{"formula": "CsRbMnF5", "sg": "Pmmm", "xc": "vdW-DF2", "remark": "doubtful: it includes the strain energy of another functional's geometry", "formation energy [eV/atom]": -3.10}